{"formula": "MgZnTe2", "sg": "P-4m2", "case": "2 + 2 superlattice", "xc": "hybrid DFT (HSE06)", "calculated band gap [eV]": 2.6}